Computed values

| Crystal | Case | observed | Theory | Remark | Result |
|---|---|---|---|---|---|
| Fm-3m BaF2(111) on Fm-3m ZrN(100) | - | - | r2SCAN+rVV10 | this method missed its lab check | electronic permittivity of the film along the normal 2.31 |
| tetragonal MgGeAs<sub>2</sub>(001)/trigonal TiS<sub>2</sub>(0001) interface | - | - | r2SCAN+rVV10 | - | work of separation 0.80 J/m²; shortest distance across 2.30 Å; interface dipole -2.15 eV |
| a-ZrO<sub>2</sub>/crystalline Zr<sub>3</sub>AlC<sub>4</sub> interface | - | - | r²SCAN | a learned potential made the glass | work function of the parted electrode 4.250 eV; unrelaxed work of separation 3.563 J/m² |
| hexagonal Cr<sub>2</sub>AlC(0001)/rhombohedral Ti<sub>8</sub>C<sub>5</sub>(0001) interface | - | - | r2SCAN+rVV10 | - | work of separation 5.55 J/m²; shortest distance across 1.90 Å; contact potential -0.30 eV |
| cubic TiW(100) [bcc (100)]/cubic Ca<sub>3</sub>SnO(100) interface | - | - | r2SCAN+rVV10 | - | shortest distance across 1.87 Å; interface dipole 2.07 eV |
| a-Zr<sub>0.8</sub>Sc<sub>0.2</sub>O<sub>1.9</sub>/GaN | - | - | r2SCAN with hybrid band edges | a learned potential made the glass; this method failed a lab check: barrier for electrons | electron barrier 1.531 eV |
| R-3m KDyS2(10-14) on R3m GeTe(11-20) | - | - | r2SCAN+rVV10 with HSE06 band edges | 4f levels left out | valence offset (film less substrate) -1.50 eV; conduction offset (film less substrate) 0.95 eV |
| RhSi contact on AlN(0001) | - | - | r²SCAN | - | interface energy 2.16 J/m² |
| tetragonal Nb<sub>5</sub>Si<sub>3</sub>(110)/rhombohedral GeTe(11-20) interface | - | - | r2SCAN+rVV10 | this method failed a lab check: work of separation | work of separation 2.65 J/m² |
| PtSi on AlN(000-1) | - | - | r²SCAN | - | interface energy 1.52 J/m² |
| cubic Ca<sub>2</sub>Ta<sub>2</sub>O<sub>7</sub>(100) grown on tetragonal ZrO<sub>2</sub>(001) | - | - | r2SCAN+rVV10 with HSE06 band edges | - | valence offset (film less substrate) 3.01 eV; conduction offset (film less substrate) 1.03 eV |
| crystalline Ta3AlC4 on amorphous Al2O3 with 4.5 O/nm² between them | - | - | r²SCAN | a learned potential made the glass | work function of the parted electrode 4.892 eV |
| Te substituting for As at the Pd(001)/GaAs(001) interface | at a coverage of 1.56 × 10¹⁴ atoms cm⁻² | - | r²SCAN | the reference site may not be converged; a lone dopant may differ; an idealized interface; this method failed its lab check on Si and Ge | segregation energy (from the interior of GaAs) -1.14 eV |
| hexagonal Tc(0001)/trigonal MgCl<sub>2</sub>(0001) interface | - | - | r2SCAN+rVV10 | - | shortest distance across 3.28 Å; interface dipole 1.10 eV |
| YGa2 on ZnO(10-10) | - | - | r2SCAN with HSE06 band edges | this method failed its lab check | electron barrier -0.34 eV; hole barrier 2.84 eV |
| F-43m CdTe(110) on Fd-3m Si(110) | - | the interface of Si with CdTe: valence band offset 0.75 eV (in size), conduction band offset 0.42 eV (in size, amorphous Si on cleaved CdTe, photoemission) | r2SCAN+rVV10 with HSE06 band edges | - | valence offset (film less substrate) -0.66 eV; conduction offset (film less substrate) -0.49 eV |
| cubic ZnSe(100) grown on orthorhombic LaYO<sub>3</sub>(100) | - | - | r2SCAN+rVV10 with HSE06 band edges | - | valence offset (film less substrate) 2.03 eV; conduction offset (film less substrate) -1.99 eV |
| monoclinic Cu<sub>6</sub>Sn<sub>5</sub>(001)/cubic AlSb(110) interface | - | - | r2SCAN+rVV10 | - | shortest distance across 2.50 Å; interface dipole -0.12 eV |
| cubic TiC(100)/tetragonal ZrO<sub>2</sub>(100) interface | - | - | r2SCAN+rVV10 | this method failed a lab check: work of separation | work of separation 1.31 J/m² |
| Ir(001)–ZrO<sub>2</sub>(−111) (baddeleyite structure) interface | - | - | r2SCAN+rVV10 with HSE06 band edges | - | electron barrier 2.20 eV |
| crystalline Ni3Ru on amorphous ZrO2 with 4.5 O/nm² between them | - | - | r²SCAN | a learned potential made the glass; this method failed its lab check | effective work function 5.122 eV |
| a-ZrO<sub>2</sub>/crystalline Zr interface | - | - | r2SCAN with HSE06 band edges | a learned potential made the glass; doubtful | hole barrier 4.211 eV |
| Pd(001) on SiO2(101) (α-cristobalite structure) | - | - | r2SCAN+rVV10 | - | spacing 2.27 Å |
| hexagonal YSi<sub>2</sub>(11-20)/cubic HfO<sub>2</sub>(111) interface | - | - | r2SCAN+rVV10 | this method failed a lab check: work of separation | work of separation 0.83 J/m² |
| cubic TiN(100)/rhombohedral CaPdF<sub>6</sub>(01-12) interface | - | - | r2SCAN+rVV10 | - | shortest distance across 1.75 Å; interface dipole -3.54 eV |
| cubic ZnSe(100)/monoclinic HfSe<sub>3</sub>(001) interface | - | - | r2SCAN+rVV10 | - | work of separation 0.30 J/m²; shortest distance across 2.96 Å; interface dipole 0.60 eV |
| TiIr contact on Ga<sub>2</sub>AsSb(001) | - | - | r2SCAN with HSE06 band edges | this method failed its lab check | electron barrier 0.02 eV; hole barrier 0.39 eV |
| amorphous Hf0.6Zr0.4O2 on monolayer MoS2 | - | - | r²SCAN | a learned potential made the glass; this method failed its lab check | insulator density 7.466 g/cm³; insulator's optical permittivity 4.256 |
| Rh(111)–Li<sub>3</sub>PO<sub>4</sub>(010) (lithiophosphate type) interface | - | - | r2SCAN+rVV10 | this method failed a lab check: a work of adhesion's change between two substrates | work of separation 0.81 J/m²; work of adhesion (at most twice the metal's surface energy) 0.81 J/m²; contact angle 134 degrees |
| I41/amd Mo2N(001) on P42/mmc PtS(101) | - | - | r2SCAN+rVV10 with HSE06 band edges | this method failed a lab check: a barrier's change between two metals on one substrate | electron barrier 0.93 eV; hole barrier 0.63 eV |
| TiN(001) on ZnTiO3(10−14) (ilmenite structure) | - | - | r2SCAN+rVV10 | this method failed a lab check: a work of adhesion's change between two substrates | work of separation 1.38 J/m²; work of adhesion (at most twice the metal's surface energy) 1.38 J/m²; contact angle 103 degrees |
| tetragonal LaCuOS(001) grown on orthorhombic AlO<sub>2</sub>H(100) | - | - | r2SCAN+rVV10 with HSE06 band edges | - | valence offset (film less substrate) 3.51 eV; conduction offset (film less substrate) -1.48 eV |